Calculated properties

[HSE06] La2ScPd4Sb3 [C222, No. 21], yttrium at the lanthanum position, 1 of 6 replaced: substitution energy = 0.46 eV
[r2SCAN] MgScPt [P-62m, No. 189], (10-10) surface plane, t_film = 18.4 Å: mean distance to the nearest neighbour = 2.702 Å, distance between the film's outermost nuclei = 16.77 Å, shortest distance between two atoms = 2.592 Å
[r2SCAN] Y3ZnN [Pnma, No. 62], gallium at the zinc position, 1 of 8 replaced (remark: doubtful: the average over energy may be far from the value at the Fermi level itself, and can even change the other way): density of states within about 0.4 eV of the Fermi level = 0.321 states/eV per atom
[r2SCAN] Ti4C2O [C2/m, No. 12]: density of states within about 0.2 eV of the Fermi level = 0.387 states/eV per atom
[PET-MAD-S 1.6 (machine-learned potential)] LaPdGaAl2 [Imm2, No. 44], (010) surface plane, t_film = 8.7 Å: surface energy = 1.23 J/m²
[HSE06] Hf2AsP [P6_3/mmc, No. 194], (11-20) surface plane, t_film = 7.4 Å (remark: doubtful: it includes the strain energy of another functional's geometry): surface energy = 1.80 J/m²
[HSE12] Ag5Cu [Amm2, No. 38], (010) surface plane, t_film = 8.4 Å: work function = 4.04 eV
[LDA] ScCuB [Cmcm, No. 63]: density of states within about 0.2 eV of the Fermi level = 0.379 states/eV per atom
[PBEsol] VW4O12 [I4/mmm, No. 139], neutral interstitial vanadium, relative to the pure elements, supercell of 34 atoms: defect formation energy = 0.71 eV
[PBEsol] NbCo2Cu [Fm-3m, No. 225], neutral cobalt on the niobium site, 32-atom simulation cell: density of states within about 0.4 eV of the Fermi level = 0.786 states/eV per atom, spin polarisation near the Fermi level = -16.68 %, net spin moment of the cell = 3.931 μB, largest spin moment on one atom = 1.887 μB
[r2SCAN+D3(BJ)] As2O3 [C2, No. 5]: hole mass (harmonic mean over directions) = 1.248 m_e
[MS-B86bl] YCo2Si2 [I4/mmm, No. 139], (100) surface plane, t_film = 7.7 Å: computed band gap = 0.00 eV